DFT results

[r2SCAN] ordered In0.8Ga0.2Sb0.6As0.4 [Cm]: enthalpy of mixing ΔH_mix from the Imm2 end members In4GaAs5 and In4GaSb5 = 24.84 meV per atom